crystal, space group, method, Na-site bond length averaged over the 5 nearest neighbours [Å]
monoclinic NaRuO₃, "P2₁/c, no. 14", PBEsol, 2.379